{"formula": "fluorinated wurtzite ZnO(10-10) (F coverage 11.9 nm⁻²)", "case": "surface Zn atom (bonded to 2 O and 2 F, and to O of the adsorbate; 2.6 Å below the adsorbate-free surface's top heavy atom) beside reacted hexafluoroacetylacetone (enol) (split into C5HF6O2 (on Zn) and H (on O)), adsorbate coverage of 0.75 per nm²", "xc": "r²SCAN+rVV10", "remark": "the surface is metastable, as it has a lower form; other products may be lower", "smallest bond length d(Zn–O) [Å]": 1.95, "max. Zn-O bond distance [Å]": 2.00, "smallest bond length d(Zn–F) [Å]": 1.97, "max. Zn-F bond distance [Å]": 2.00, "bond length between surface Zn and adsorbate O [Å]": 2.19}